Calculated properties

DFT (r2SCAN) gives LaYO3 (space group P-3m1) (-0.5% biaxial strain in the (10-10) plane) a lowest Γ-point phonon frequency excluding acoustic modes (imaginary reported as negative) of 72.13 1/cm. DFT-PBEsol gives L12 FeNi3 a compression modulus of 223 GPa. MACE-MPA-0 (machine-learned potential) predicts that Mn6Fe3GeSi2 (space group P-3m1, no. 164) (-0.75% biaxial strain in the (0001) plane) has a V/N of 11.3 A^3/atom. DFT (LDA) gives TiBa2Si2O8 (space group P4bm, no. 100) (-2.25% biaxial strain in the (100) plane, other dimensions held) (remark: doubtful) a strain energy per atom of 10.02 meV/atom. SCAN gives AgCuAl3 (space group Cm) (+2.4% uniaxial strain along [100], other dimensions held) a N(E) within ~0.2 eV of EF of 0.322 states/eV per atom. DFT-PBE predicts that LaYAl2O6 (lanthanum yttrium aluminum oxide) (space group Fm-3m, no. 225) (remark: doubtful: it includes the strain energy of another functional's geometry) has a ΔEf of -3.19 eV atom⁻¹. PW91 gives AgAl (space group P-6m2) a N(E) within ~0.2 eV of EF of 0.242 states/eV per atom and an average vF of 9.904 10⁵ m/s. DFT-PBE predicts that 2H-CuGaO2 (space group P63/mmc) (+3% biaxial strain in the (0001) plane, other dimensions held) has a strain energy per atom of 16.92 meV/atom and a direction-averaged in-plane stress σip (positive for tension) of 7.724 GPa. rev-vdW-DF2 predicts that TiMoSe3Te (space group P2_1/m, no. 11) has a V/N of 22.1 A^3/atom. DFT (r2SCAN) gives TiSiC2 (space group P3m1, no. 156) a calculated electronic band gap of 1.20 eV. DFT-PBEsol predicts that the Co-Fe compound CoFe (space group P4/nmm, no. 129) has a Drude plasma energy ħω_p along the c axis of 5.369 eV, a mean ρ0 × λ over crystal directions of 7.160 10⁻¹⁶ Ω m², a resistivity–mean free path product in the basal plane of 6.040 10⁻¹⁶ Ω m² and a ρλ figure of merit for c-axis transport of 11.38 10⁻¹⁶ Ω m². DFT (r2SCAN) gives Pb2HgSn2Te5 (space group P4mm) (at 4 GPa) a N(E) within ~0.2 eV of EF of 0.263 states/eV per atom. vdW-DF-C09 gives AgO4I (space group I-42m, no. 121) (remark: without LO-TO splitting) a top zone-centre optical mode of 660 1/cm. MACE-MPA-0 (machine-learned potential) gives ordered Mg0.6Zn0.4O (space group R-3m, no. 166) a Hill shear modulus of 81.28 GPa, a Young's modulus E in the Hill approximation of 208.4 GPa, a C11 of 292.1 GPa, a C12 of 98.63 GPa, a C13 of 85.76 GPa and a C33 of 309.6 GPa. DFT (LDA) gives Li3Ga (space group Fm-3m) (+0.5% uniaxial strain along [111]) a N(E) within ~0.2 eV of EF of 0.409 states/eV per atom and an average vF of 7.903 10⁵ m/s. SevenNet-0+D3(BJ) (machine-learned potential) gives wurtzite zinc sulfide (space group P6_3mc, no. 186) (-3% uniaxial strain along [11-20], other dimensions held) a strain energy per atom of 6.625 meV/atom and a uniaxial stress (tension positive) of -3.676 GPa. DFT-PBEsol predicts that Al2In4P5As (space group Pmm2, no. 25) (on the lattice of Ga4Al2P5As) has a lowest Γ-point phonon frequency excluding acoustic modes (imaginary reported as negative) of 13.78 1/cm, a relative permittivity εr (electronic contribution, averaged over directions) of 9.639 and an orientationally averaged refractive index in the long-wavelength limit of 3.105. DFT-PBE predicts that monoclinic aluminum niobate (+3% biaxial strain in the (100) plane) has a V/N of 12.5 A^3/atom. DFT (r2SCAN) predicts that LiBiTi2O6 (space group R3) (+2% biaxial strain in the (0001) plane) has a lattice parameter a of 5.491 Å, a length of lattice vector c of 13.57 Å, a ρ of 5.730 g/cc, a mean nearest-neighbor separation of 1.932 Å, a shortest Bi–neighbor distance in the first coordination shell of 2.294 Å and a maximum distance from Bi to its first-shell neighbors of 2.468 Å. LDA+U predicts that CsLiMoSe4 (cesium lithium molybdenum selenide) (space group F-43m, no. 216) has a CBM effective mass of 3.54 m₀. DFT (LDA) predicts that ordered Sn0.25Si0.75 (space group P3m1, no. 156) has a V/N of 22.8 A^3/atom. PET-OMAD-S (machine-learned potential) predicts that ordered SnZnSe1.5Te0.5 (space group P4/mmm, no. 123) has a Hill shear modulus of 25.83 GPa, a Young's modulus E in the Hill approximation of 67.74 GPa, a C11 of 122.0 GPa, a C12 of 34.15 GPa, a C13 of 30.76 GPa and a C33 of 104.8 GPa. PET-OMat-S (machine-learned potential) gives HfZrWC (hafnium zirconium tungsten carbide) (space group P-6m2, no. 187) (-3% uniaxial strain along [0001], other dimensions held) a strain energy per atom of 13.18 meV/atom and a uniaxial stress (tension positive) of -8.790 GPa. DFT (LDA) predicts that TlSbSTe (space group Pmm2, no. 25) (remark: doubtful) has a N(E) within ~0.4 eV of EF of 0.495 states/eV per atom.